DFT results

At the HSE06 hybrid DFT level, a Si vacancy near the interface between SiO2 and relaxed Si0.25Ge0.75(001) (1.0 Å into the Si0.25Ge0.75 from interface 1, at a site bonded to 1 Ge + 1 O + 2 Si) (remark: one site in one model; includes a wider rearrangement of the stack; not converged with the cell's size; this method missed its lab check) shows an Et − Ev (-1/-2), Si0.25Ge0.75 of 0.63 eV, an energy from the -1/-2 defect transition level up to the Si0.25Ge0.75 CBM of 0.21 eV, a defect level (-1/-2) above EV of a-SiO2 of 4.98 eV and an E_CBM(a-SiO2) − ε(-1/-2) of 2.49 eV.